DFT results

r2SCAN+rVV10 run on ZnS(111)B [F-43m] deposited on Nd2O3(0001) [P-3m1], lattice match 2 finished: ideal work of separation (W_sep) = 1.05 J/m^2, smallest cross-interface atomic separation = 1.86 Å, interfacial dipole energy = 0.143 eV
r2SCAN+rVV10 run on SrNb2O6(010) [P21/c] deposited on MgF2(100) [P42/mnm], lattice match 2 finished: ideal work of separation (W_sep) = 1.14 J/m^2, smallest cross-interface atomic separation = 1.99 Å, interfacial dipole energy = -1.24 eV